{"compound": "amorphous SiO2 surface with an OH density of 4.1 nm⁻²", "system": "reaction O-H* + Ru(dmpd)2 → O-Ru(dmpd)* + Hdmpd (Ru(dmpd)2 = bis(2,4-dimethylpentadienyl)ruthenium) at a full inhibitor layer of acetic acid (bound by AcOH + OH* → C2H3O2* + H2O; 3.4 per nm²), less one molecule per cell,, 1.45 nm² cell, gas at 10 Pa", "method": "transition-state theory on r2SCAN+rVV10", "remark": "not checked against measurements; a lower path may exist; a spectator ligand has slipped on or left its metal; an unconfirmed saddle; one patch of a glass that a learned potential made; the separated products may be too high; the slab has a lower form; with estimated vibrations", "log10 of the site-normalized net reaction rate in s⁻¹ at 150 °C, with competing channels neglected": -18.2, "log10 of the site-normalized net reaction rate in s⁻¹ at 250 °C, with competing channels neglected": -15.0, "log10 of the site-normalized net reaction rate in s⁻¹ at 350 °C, with competing channels neglected": -12.9}
{"compound": "β-Si3N4(0001) with 6.0 OH/nm² and 6.0 NH/nm²", "system": "reaction O-H* + Hf(NMe2)4 → O-Hf(NMe2)3* + HNMe2 (Hf(NMe2)4 = tetrakis(dimethylamido)hafnium) at a full inhibitor layer of bis(dimethylamino)dimethylsilane (bound by SiMe2(NMe2)2 + H* → SiC4H12N* + C2H7N; 2.0 per nm²), 1.50 nm² cell, gas at 10 Pa", "method": "transition-state theory on rev-vdW-DF2//r2SCAN+rVV10", "remark": "not checked against measurements; a higher saddle may lie on the way; from a constrained structure, not a true saddle; the separated products may be too high; the slab has a lower form; with estimated vibrations", "log10 of the site-normalized net reaction rate in s⁻¹ at 150 °C, with competing channels neglected": -26.7, "log10 of the site-normalized net reaction rate in s⁻¹ at 250 °C, with competing channels neglected": -22.1, "log10 of the site-normalized net reaction rate in s⁻¹ at 350 °C, with competing channels neglected": -19.0}
{"compound": "Ru(0001) (clean surface)", "system": "reaction RuCpEt(CO)2 → C9H9O2Ru* + H* (by C-H scission; RuCpEt(CO)2 = dicarbonyl(cyclopentadienyl)(ethyl)ruthenium) at a full inhibitor layer of acetylacetone (enol) (bound by Hacac → C5H7O2* + ½ H2; 2.5 per nm²), 1.57 nm² cell, gas at 10 Pa", "method": "transition-state theory on r2SCAN+rVV10", "remark": "not checked against measurements; assumes that the H is carried off; the inhibitors move aside, over an unknown barrier; with estimated vibrations", "log10 of the site-normalized net reaction rate in s⁻¹ at 150 °C, with competing channels neglected": -9.1, "log10 of the site-normalized net reaction rate in s⁻¹ at 250 °C, with competing channels neglected": -7.9, "log10 of the site-normalized net reaction rate in s⁻¹ at 350 °C, with competing channels neglected": -7.1}
{"compound": "amorphous Al2O3 with 7.2 OH per nm²", "system": "reaction imidazole → N2C3H3* + H* (by N-H scission), 1.11 nm² cell, gas at 10 Pa", "method": "transition-state theory on HSE06-D3(BJ)//r2SCAN+rVV10", "remark": "r2SCAN+rVV10 missed its lab check on sticking probabilities; one patch of a glass that a learned potential made; the product can fall back, so it assumes a further step that takes 1 s; the product is barely a minimum; the slab has a lower form; with estimated vibrations", "log10 of the site-normalized net reaction rate in s⁻¹ at 150 °C, with competing channels neglected": -20.3, "log10 of the site-normalized net reaction rate in s⁻¹ at 250 °C, with competing channels neglected": -16.8, "log10 of the site-normalized net reaction rate in s⁻¹ at 350 °C, with competing channels neglected": -15.9, "log10 of the site-normalized net reaction rate in s⁻¹ at 450 °C, with competing channels neglected": -15.7}